{"formula": "the reaction SiH3Cl* → SiH2Cl* + H* on Si-terminated C49-TiSi2(021) (axes a < c < b)", "xc": "optB88-vdW//rev-vdW-DF2", "remark": "not checked against measurements", "ΔE of reaction with adsorbates at infinite separation [eV]": -0.94}
{"formula": "the reaction CHCCH* → CHCC* + H* on Co/Si-terminated CoSi2(110)", "xc": "harmonic transition-state theory on r2SCAN+rVV10//rev-vdW-DF2", "remark": "the same calculation in rev-vdW-DF2 missed its lab check on barriers", "log10(k_f/s⁻¹) at 200 °C": 6.6, "log10(k_f/s⁻¹) at 300 °C": 7.8, "log10(k_f/s⁻¹) at 400 °C": 8.7, "log10 of the reverse rate constant in s⁻¹ at 300 °C, per site at unit coverages": 6.1}
{"formula": "gas-phase dissociation AsHPh⁺ → AsPh⁺ + H", "xc": "ωB97M-V//ωB97X-D3(BJ)", "remark": "not checked against measurements", "dissociation energy at 0 K [eV]": 3.00}
{"formula": "zinc impurity at the Σ5 (210)[001] symmetric tilt boundary in fcc rhodium", "case": "substituting for Rh, 1.24 solute atoms per nm²", "xc": "PBEsol + Landauer transport", "remark": "the same calculation in r2SCAN missed its lab check on pure metals' clean boundaries; may not be converged", "solute contribution to the specific grain boundary resistance [fΩ m²]": 0.069, "Sharvin-corrected specific resistance [fΩ m²]": 0.387, "mean electron reflection probability [%]": 47.5, "specific Landauer conductance (per unit area) [×10¹⁵ S/m²]": 1.229}
{"formula": "bare Ru(0001) slab", "case": "reaction Ta(NMe2)5 → C10H29N5Ta* + H* (by C-H scission; Ta(NMe2)5 = pentakis(dimethylamido)tantalum) at a full inhibitor layer of aniline (bound by aniline → C6H6N* + ½ H2; 1.9 per nm²), 1.57 nm² cell", "xc": "r2SCAN+rVV10", "transition-state Bader charge of the reacting Ru atom [e]": 0.01, "transition-state Bader charge of the reacting C atom [e]": 0.55, "transition-state Bader charge of the reacting H atom [e]": -0.21}
{"formula": "the reaction AlBrCl2* → AlBrCl* + Cl* on Al-terminated Al3Ti(110)", "xc": "optB88-vdW//rev-vdW-DF2", "remark": "the same calculation in rev-vdW-DF2 missed its lab check", "barrier height from the adsorbed reactant to the transition state [eV]": 0.23, "TS energy vs. gas-phase reactant [eV]": -1.87}
{"formula": "a free-standing (11-20) film of 6 cation layers cut from α (corundum, R-3c) Ga2O3", "case": "indexed on a 5.0 × 5.0 × 13.4 Å cell, with 4 H2O taken up on each face per 39 Å² cell", "xc": "one-shot HSE06 on r2SCAN+rVV10 orbitals and geometries", "remark": "this method missed its lab check; some molecules are loosely bound and turn easily; sensitive to the arrangement of H; the k-mesh can miss a band edge", "ionization energy from the bulk VBM at the surface with the higher vacuum level [eV]": 8.11, "ionisation energy I from bulk E_v at the face with lower E_vac [eV]": 8.08}
{"formula": "In-doped wurtzite GaN with In on 50% of cation sites", "case": "stress-free, one quasi-random Ga24In24N48 cell, single domain", "xc": "r2SCAN meta-GGA", "remark": "not checked against measurements", "elastic modulus C11 [GPa]": 276, "elastic modulus C12 [GPa]": 120, "elastic modulus C13 [GPa]": 96, "elastic modulus C33 [GPa]": 293, "elastic modulus C44 [GPa]": 69}
{"formula": "substitutional N at the O site in a-InGaZnO with In:Ga:Zn = 2:1:2", "case": "charge +1, as N bonded to an O, with O bonded to In at 2.20 Å, Zn at 2.34 Å, and N bonded to Zn at 1.87 Å, Ga at 1.88 Å, In at 2.16 Å", "xc": "r2SCAN meta-GGA", "remark": "a learned potential made the glass", "O–N distance [Å]": 1.513, "highest harmonic frequency from a partial Hessian of the defect atoms only [cm-1]": 791, "net Bader charge of that oxygen atom [e]": -0.86, "net Bader charge of that nitrogen atom [e]": -0.92}
{"formula": "interstitial H2O (molecular or as 2 OH) in a-In-Ga-Zn-O with In:Ga:Zn = 1:2:1", "case": "at a site beside a void where it rests at charge 0 as two hydroxyls, with O bonded to Zn at 2.02 Å, Ga at 2.05 Å, Ga at 2.05 Å, and O bonded to Zn at 2.03 Å, In at 2.12 Å, Fermi level at the conduction band minimum, against water vapour", "xc": "HSE06 hybrid DFT", "remark": "a learned potential made the glass; not checked against measurements, and a related check on crystals missed; without dispersion; one site in one model", "formation energy of the defect in the 0 charge state [eV]": -0.96}
{"formula": "hydroxylated monoclinic HfO2(-111), with 2.3 terminal OH and 2.3 bridging OH per nm²", "case": "Si atom (bonded to 3 H and Si) of intact adsorbed Si2H6, coverage 0.76 per nm²", "xc": "r2SCAN ΔSCF on r2SCAN+rVV10 geometries", "remark": "not checked against measurements", "Si 2p3/2 core-level shift with respect to Si bound to 3 H and another Si in gaseous Si2H6 [eV]": -1.86, "Si 2p3/2 chemical shift in the initial-state approximation, referenced to silicon bonded to 3 H and one Si in the free Si2H6 molecule [eV]": -0.51, "Si 2p3/2 BE shift due to final-state effects (ref. Si bound to 3 H and Si in Si2H6 vapour) [eV]": -1.35}
{"formula": "reaction H2O* + O* → 2 OH* on Mo/Si-terminated tetragonal MoSi2(110)", "xc": "harmonic transition-state theory on optB88-vdW//rev-vdW-DF2", "remark": "the same calculation in rev-vdW-DF2 missed its lab check on barriers; a lower minimum lies just before the saddle", "log₁₀(k_1/s⁻¹), forward step, per site with θ = 1 for each adsorbed reactant, T = 200 °C": 9.8, "log₁₀(k_1/s⁻¹), forward step, per site with θ = 1 for each adsorbed reactant, T = 300 °C": 10.1, "log₁₀(k_1/s⁻¹), forward step, per site with θ = 1 for each adsorbed reactant, T = 400 °C": 10.3}
{"formula": "gaseous SiMe2(NEtMe)", "case": "name: (ethylmethylamido)dimethylsilicon", "xc": "ωB97M-V//ωB97X-D3(BJ)", "remark": "not checked against measurements", "vertical IP [eV]": 6.28, "adiabatic ionisation potential (AIP) [eV]": 5.25, "EA_vert [eV]": 0.21, "EA_adiab [eV]": 0.93, "VDE of the anion [eV]": 1.66}
{"formula": "aqueous conversion of [Zn(OH)2(H2O)3] (distorted trigonal bipyramidal, singlet) to [Zn(OH)2(H2O)2] (tetrahedral, singlet)", "case": "balanced by liquid water", "xc": "PBE0-D3(BJ)/SMD//B3LYP-D4 with no outer waters", "remark": "not checked against measurements", "change in standard Gibbs free energy at 25 °C [kJ/mol]": -14.4}
{"formula": "unpassivated clean AlN(10-10) surface", "case": "neutral C atom on N's site, 1.23 nm² cell", "xc": "rev-vdW-DF2//r2SCAN+rVV10", "remark": "r2SCAN+rVV10 missed its lab check", "ΔE_seg(L6→L1, the top layer), negative for favourable segregation [eV]": -0.68, "E(layer 2) − E(layer 6) [eV]": -0.52, "ΔE_seg from layer 6 to layer 3, negative when the atom prefers layer 3 [eV]": -0.20, "ΔE(6→4), negative when favorable [eV]": -0.10}
{"formula": "α-cristobalite SiO2(101) with 4.9 Q³ silanols/nm²", "case": "F atom (bonded to Si of the surface) of reacted ClF3 (split into ClF2HO (with OH from the slab, with no bond to the surface) and F (on Si)), coverage 0.61 per nm²", "xc": "PBEsol ΔSCF on r2SCAN+rVV10 geometries", "remark": "its lab check passed, but had no case like this; other products may be lower", "F 1s XPS binding energy referred to the vacuum level of the surface before adsorption and calibrated to a single measured peak [eV]": 692.43}
{"formula": "Ga1 N1", "sg": "P63mc", "case": "wurtzite structure, under a constant hydrostatic pressure of 8 GPa, in shear on (0001) along [1-100], other stresses relaxed, stress and strain counted from the hydrostatic state", "xc": "RPBE", "remark": "not checked against measurements", "theoretical strength in shear τ_th (first local maximum of the Cauchy stress) [GPa]": 18.4, "engineering shear strain at peak shear stress [%]": 31.5}
{"formula": "Cl-adsorbed Pt(110) (θ = 18.4 Cl/nm², initially adsorbate-free surface)", "case": "0.87 nm² cell", "xc": "r2SCAN+rVV10", "remark": "a rebuilt layer, which a real surface needn't reach; its electronic state is in doubt; r2SCAN+rVV10's magnetism here may be an artefact", "average Bader charge, before surface modification, on surface Pt atoms that receive 1 added Cl [e]": 0.00, "average Bader charge on surface Pt atoms with 1 added Cl, after surface modification [e]": 0.14, "mean Pt–Pt back-bond length before modification, for back bonds that stay intact, surface Pt bonded to 1 of the added Cl [Å]": 2.780, "mean bond distance from surface Pt carrying 1 added Cl to its back-bonded Pt neighbors, intact bonds, after modification [Å]": 2.740}
{"formula": "bare RuAl(110)", "case": "etch step HF(g) → F (on 1 Al) + H (on 1 Al and 2 Ru) (HF breaking its H-F bond), 1.00 nm² cell", "xc": "r2SCAN+rVV10", "remark": "r2SCAN+rVV10's magnetism here may be an artefact", "transition-state Bader charge of the reacting Ru atom [e]": -1.78, "transition-state Bader charge of the reacting Al atom [e]": 1.97, "transition-state Bader charge of the reacting F atom [e]": -0.79, "transition-state Bader charge of the reacting H atom [e]": 0.43}
{"formula": "H elimination from adsorbed cyclo[CH(SiH2)CHCHCHCH] to adsorbed cyclo[CH(SiH)CHCHCHCH] plus adsorbed H on the Si-terminated NbSi2(10-12) surface", "xc": "rev-vdW-DF2", "TS Si···H distance (bond cleavage) [Å]": 2.08, "magnitude of the TS imaginary frequency with the slab atoms held fixed [cm-1]": 541, "net atomic Bader charges summed over the adsorbate in the transition state [e]": -1.66, "change in forward activation energy on including zero-point energy [eV]": -0.10}
{"formula": "Gd-doped wurtzite GaN with Gd on 8.33% of cation sites", "case": "stress-free, one quasi-random Ga44Gd4N48 cell", "xc": "r2SCAN meta-GGA", "remark": "the same calculation in HSE06 missed its lab check; 4f levels left out", "calculated band gap (counting any defect levels) [eV]": 2.3}
{"formula": "gas-phase reaction TeCl(SH) → TeCl + SH", "xc": "PBE0-D3(BJ)", "Te-S bond length to the leaving ligand in the reactant [Å]": 2.345, "total Mayer-Wiberg bond order to the leaving ligand": 1.07, "relaxed stretching force constant of the bond being broken [N/m]": 219, "Bader fragment charge of the leaving ligand before dissociation [e]": -0.25, "bond snapping energy (electronic, unrelaxed fragments) [kJ/mol]": 258}
{"formula": "the reaction AlHI2* → AlI2* + H* on Al-terminated θ-CuAl2(001)", "xc": "r2SCAN+rVV10//rev-vdW-DF2", "remark": "the same calculation in rev-vdW-DF2 missed its lab check", "barrier height from the adsorbed reactant to the transition state [eV]": 0.68, "TS energy vs. gas-phase reactant [eV]": -1.49}
{"formula": "cleavage of the Mo–O bond by aqueous OH⁻ in the MoO2(OH)-OMoO2OH cluster model of MoO3", "case": "3 further explicit waters, etchant at 1 mol/L, hydrolysis", "xc": "DLPNO-CCSD(T)/CBS//B3LYP-D4 plus ωB97M-V/SMD solvation", "remark": "this method missed its lab check; the change with temperature is unreliable; the metal has fewer neighbors than in many solids, so may react far more easily than its film; the metal may hold too few waters; ωB97M-V's barriers on metals are below measured ones; forms with a further bridge, which can be much lower, were left out", "log10 of the Eyring rate constant per bond (s⁻¹) at 80 °C and 1 M etchant": 7.4}
{"formula": "Al1 N1", "case": "As atom occupying a N lattice site", "xc": "HSE06 hybrid DFT", "ZPL position for electron capture by a center of charge +1 [eV]": 4.35, "relaxation energy for electron capture in charge state +1 [eV]": 0.77, "mean phonon energy ħω for electron capture at q = +1 [meV]": 76, "lower bound to the Huang-Rhys S factor for electron capture at a centre in charge state +1": 10.1, "classical barrier height E_b for radiationless electron capture at defect charge +1 [eV]": 4.16, "luminescence peak if a centre of charge +1 captures an electron radiatively [eV]": 3.58}
{"formula": "formation of the Zn(OH)⁺/F⁻ ion pair in electron collisions with free ZnF(OH) molecules", "xc": "r2SCAN-D4//ωB97X-D3(BJ)", "remark": "not checked against measurements", "thermodynamic energy threshold E_thr at 0 K [eV]": 10.78}
{"formula": "4H-SiC", "sg": "P63mc", "case": "interstitial Au atom", "xc": "r2SCAN meta-GGA", "remark": "the guest may have taken a host atom's site; this charge state isn't settled", "nearest-neighbor Au-C distance (charge state +3) [Å]": 2.07}
{"formula": "the gas-phase dissociation TaCl(OEt) → TaCl + OEt", "xc": "r2SCAN-D4//ωB97X-D3(BJ)", "remark": "not checked against measurements; a ground state's spin is unsure; a structure keeps a stray imaginary mode", "energy required to break the bond at T = 0 K [eV]": 5.56}
{"formula": "3C-SiC (F-43m) at a substitutional Sn doping level of 4.5×10²⁰/cm³ (0.926% of C sites)", "case": "periodic array of neutral dopants, at the undoped r2SCAN lattice, no spin-orbit coupling", "xc": "TASK on r2SCAN geometries", "remark": "not checked against measurements", "E(lowest split CBM level, doped) − E_CBM(undoped) [eV]": -0.114, "spectral weight carried by the lowest level arising from the conduction-band-edge splitting [%]": 32, "energy of the second-lowest split conduction-band-edge level in the doped crystal relative to the undoped edge [eV]": 0.034, "Bloch spectral weight of the next-to-lowest level of the split CB edge [%]": 66}
{"formula": "gaseous Ru(cymene)(tmm)", "case": "cymene: p-cymene, tmm: trimethylenemethane", "xc": "PBE0-D3(BJ)", "d_min(Ru-C), centre to ligand [Å]": 2.028, "longest center-to-ligand Ru-C distance [Å]": 2.224, "IAO atomic charge at the Ru centre [e]": 0.64, "Bader charge of the central Ru atom [e]": 0.66}
{"formula": "Ge", "case": "divacancy, at the measured lattice, charge -1, spin 1/2, about Cs symmetry, nucleus: Ge with 4 Ge at 2.45 to 2.50 Å, 2.5 Å from the atom with the most spin, mean of 2 alike, the lower in isotropic coupling's size of 2 such", "xc": "DD-PBE0 on HSE06 geometries", "remark": "this charge is never the stable one; may be spin-contaminated; the isotropic part lacks core polarization", "isotropic ⁷³Ge hyperfine constant [MHz]": -2.12, "anisotropic ⁷³Ge hyperfine coupling constant b (A∥ = a + 2b) [MHz]": -0.73}
{"formula": "B20 RhSi", "xc": "DFT (PBEsol)", "remark": "not checked against measurements", "ballistic conductance per unit area across the (001) plane [×10¹⁵ S/m²]": 0.0974, "ballistic conductance per unit area across the (110) plane [×10¹⁵ S/m²]": 0.100, "ballistic conductance per unit area across the (111) plane [×10¹⁵ S/m²]": 0.102, "average Sharvin conductance per unit area over all plane orientations [×10¹⁵ S/m²]": 0.100}